1. orthorhombic Hf2NbAl (Cmcm): DFT (PBEsol) bulk modulus B 129 GPa
2. ZrMo2SiC4 (P3m1): DFT (PBEsol) bulk modulus B 204 GPa
3. triclinic CaTiPbO5 (P-1): MACE-MPA-0+D3(BJ) (machine-learned potential) bulk modulus B 139 GPa
4. trigonal SrCaZn2Sn2 (P3m1): DFT (r2SCAN) (remark: doubtful: it relaxed to a cell whose proportions differ from the given one's by over 8%) bulk modulus B 44 GPa
5. Cd2Zn4S2Te3Se (Cm): Stillinger-Weber (force field) bulk modulus B 66 GPa
6. CsGaCl3 (P-1): DFT (PBEsol) bulk modulus B 8 GPa
7. monoclinic Pd6Cu2Ge (C2/m): DFT (PBEsol) bulk modulus B 186 GPa
8. tetragonal Fe5CoNi4 (P4/m): MEAM (force field) (remark: doubtful: it relaxed to a cell whose proportions differ from the given one's by over 8%) bulk modulus B 188 GPa
9. triclinic MnAs2F12 (P-1): rVV10 bulk modulus B 21 GPa
10. monoclinic Pt16BiSb (C2/m): PET-OMat-S (machine-learned potential) bulk modulus B 206 GPa
11. rhombohedral GaAl3As3Bi (R3m): hybrid DFT (HSE06) bulk modulus B 65 GPa
12. Pt5Te (C2/m): DFT (PBEsol) bulk modulus B 229 GPa